Simulation summary

When Ca and Zr co-doped wurtzite AlN (8.33% and 8.33% of cation sites, respectively) (stress-free, Al₄₀Ca₄Zr₄N₄₈ SQS supercell, one configuration, monodomain) is calculated with HSE06 (remark: not checked against measurements), the piezoelectric stress constant e33 is 1.75 C m⁻², the piezoelectric stress constant e31 is -0.64 C m⁻², the piezoelectric stress constant e15 is -0.35 C m⁻² and the effective e31 of a clamped film is -1.36 C m⁻².

We ran PBEsol on wurtzite AlN alloyed with Sb at 8.33% of the cation sites (stress-free, Al₄₄Sb₄N₄₈ SQS supercell, one configuration, monodomain) (remark: not checked against measurements) and found that its piezoelectric stress constant e33 is 0.90 C m⁻², its piezoelectric stress constant e31 is -0.49 C m⁻², its piezoelectric stress constant e15 is -0.12 C m⁻² and its effective e31 of a clamped film is -0.77 C m⁻².